formula & space group & functional & result \\
\hline
In$_{4}$MgPd$_{2}$Y & Amm2, No. 38 & r2SCAN & colour CIELAB (L*) 80; colour CIELAB (a*) 0.00; colour CIELAB (b*) 0.00; colour CIELAB (C*) 0.00 \\
spinel calcium chromite & - & r2SCAN+U & mean electron effective mass 1.20 m_e \\
F$_{6}$FeFrV & Imma, No. 74 & r2SCAN+U & sizes of spin moments (with spin-orbit coupling, Fe) 3.44 μB; sizes of spin moments (with spin-orbit coupling, V) 1.53 μB \\
caesium dinitramide & Pca2$_{1}$, No. 29 & r2SCAN shifted to the HSE06 gap & onset of direct absorption at 1 per μm 4.60 eV; computed onset above band gap 0.00 eV; onset of direct absorption at 10 per μm 4.63 eV; direct absorption at 589 nm 0.00 per μm; efficiency of an ideal solar cell 0.5 μm thick by direct absorption 0.0 % \\